1. Hf₂SnSe₆ (P-3m1), +0.5% (0001) biaxial strain: PET-MAD-S 1.6+D3(BJ) (machine-learned potential) (remark: without LO-TO splitting) highest phonon wavenumber at q = 0 (without LO–TO splitting) 266 cm-1
2. orthorhombic PtSi, -1.5% (100) biaxial strain: SevenNet-l3i5 (machine-learned potential) (remark: without LO-TO splitting) highest phonon wavenumber at q = 0 (without LO–TO splitting) 362 cm-1
3. TaIr (P4/mmm): vdW-DF3-opt1 (remark: without LO-TO splitting) highest phonon wavenumber at q = 0 (without LO–TO splitting) 177 cm-1
4. ScCu₂InO₄ (P-3m1): DFT (PBEsol) (remark: without LO-TO splitting) highest phonon wavenumber at q = 0 (without LO–TO splitting) 729 cm-1
5. wurtz-kesterite Cu₂ZnSiS₄: PET-OMat-S (machine-learned potential) (remark: without LO-TO splitting) highest phonon wavenumber at q = 0 (without LO–TO splitting) 490 cm-1
6. GaAl2Sb3 (I-4m2), at 1.5 GPa: DFT (r2SCAN) (remark: without LO-TO splitting) highest phonon wavenumber at q = 0 (without LO–TO splitting) 349 cm-1
7. Sc₂RuIn (P4/mmm), under 1 GPa pressure: PET-OMAD-S (machine-learned potential) (remark: without LO-TO splitting) highest phonon wavenumber at q = 0 (without LO–TO splitting) 297 cm-1
8. Bi₂O₂Te (I4/mmm), -1.6% (110) biaxial strain: DFT (r2SCAN) (remark: without LO-TO splitting) highest phonon wavenumber at q = 0 (without LO–TO splitting) 417 cm-1
9. CaZn₂SO₆ (R-3): r²SCAN+D3(BJ) (remark: without LO-TO splitting) highest phonon wavenumber at q = 0 (without LO–TO splitting) 743 cm-1
10. PdSn₂ (Fm-3m), [001] axis strained uniaxially by -3%: DFT (r2SCAN) (remark: without LO-TO splitting) highest phonon wavenumber at q = 0 (without LO–TO splitting) 144 cm-1
11. ordered GaAs₀.₄Sb₀.₆ (Imm2): PET-OMat-S (machine-learned potential) (remark: without LO-TO splitting) highest phonon wavenumber at q = 0 (without LO–TO splitting) 240 cm-1
12. Ba₂YAg₅S₆ (C2/m), -0.5% (010) biaxial strain: DFT (PBEsol) (remark: without LO-TO splitting) highest phonon wavenumber at q = 0 (without LO–TO splitting) 332 cm-1
13. CsMg₄P₃ (P4/mmm), at the lattice parameters of CsMg₄As₃: DFT (r2SCAN) (remark: without LO-TO splitting) highest phonon wavenumber at q = 0 (without LO–TO splitting) 347 cm-1
14. wurtzite BeO, shear strain of +3.6% between the [0001] and [1-100] directions: DFT (r2SCAN) (remark: without LO-TO splitting) highest phonon wavenumber at q = 0 (without LO–TO splitting) 892 cm-1 [experimental value: unstrained BeO (bromellite, P63mc): highest zone-centre phonon = 1097 cm⁻¹ (Raman)]
15. RbAg₃Te₂ (P-3m1), +1.6% (0001) biaxial strain: r²SCAN+D4 (remark: without LO-TO splitting) highest phonon wavenumber at q = 0 (without LO–TO splitting) 224 cm-1
16. Cu2Al3 (P-3m1), +1.2% shear strain between [11-20] and [0001]: DFT (r2SCAN) (remark: without LO-TO splitting) highest phonon wavenumber at q = 0 (without LO–TO splitting) 360 cm-1